compound	case	functional	remark	result
(111) surface of silicon with one H atop every top-layer Si atom	etch step (*Si)Ge(OH)3 + H2O(g) → *SiH + Ge(OH)4(g) (H2O breaking the last Ge-Si back bond), surface unit cell of 1.15 nm²	HSE06-D3(BJ)//r2SCAN+rVV10	not checked against measurements	adsorption energy before reaction (negative if bound) -0.46 eV; reaction energy (from the separated reactants to the separated products) 0.43 eV; reaction energy (from the separated reactants to the adsorbed products, before desorption) 0.12 eV; desorption energy of the gaseous product 0.31 eV
α-cristobalite SiO2(101) with 4.9 NH2 per nm²	reaction N-H* + Zr(NMe2)4 → N-Zr(NMe2)3* + HNMe2 (first ligand exchange), 1.63 nm² cell	HSE06-D3(BJ)//r2SCAN+rVV10	not checked against measurements; the surface is metastable, as it has a lower form	adsorption energy before reaction (negative if bound) -1.03 eV; reaction energy (from the separated reactants to the separated products) -0.53 eV; reaction energy (from the separated reactants to the separated products, at the best site found) -0.87 eV; reaction energy (from the separated reactants to the adsorbed products, before desorption) -1.48 eV; desorption energy of the gaseous product 0.95 eV